Simulation summary

r²SCAN+SOC run on NaMgAlS3O12 (space group #161) finished: valence spin splitting = 0.00 meV, conduction spin splitting = 0.00 meV
r²SCAN+SOC run on Ba2PoF8 (space group Imm2) finished: valence spin splitting = 7 meV, conduction spin splitting = 20 meV, conduction spin splitting coefficient α = 0.23 eV Å
r²SCAN+SOC run on V2Na4O7 (space group #12) finished: valence spin splitting = 0.00 meV, valence spin splitting coefficient α = 0.00 eV Å, conduction spin splitting = 0.00 meV, conduction spin splitting coefficient α = 0.00 eV Å
r²SCAN+SOC run on Ta3TeI4Cl3 (space group #156) finished: valence spin splitting = 45 meV, conduction spin splitting = 5 meV, conduction spin splitting coefficient α = 0.13 eV Å
r²SCAN+SOC run on C24H34Cl4N2O4Ti (space group #2) finished: valence spin splitting = 0.00 meV, valence spin splitting coefficient α = 0.00 eV Å, conduction spin splitting = 0.00 meV, conduction spin splitting coefficient α = 0.00 eV Å
r²SCAN+SOC run on P4O7Se (space group #2) finished: valence spin splitting = 0.00 meV, valence spin splitting coefficient α = 0.00 eV Å, conduction spin splitting = 0.00 meV, conduction spin splitting coefficient α = 0.00 eV Å
r²SCAN+SOC run on CsH2F3 (space group #19) finished: valence spin splitting = 2 meV, conduction spin splitting = 0.00 meV
r²SCAN+SOC run on C13H14N2O4 (space group #4) finished: valence spin splitting = 0.00 meV, conduction spin splitting = 0.00 meV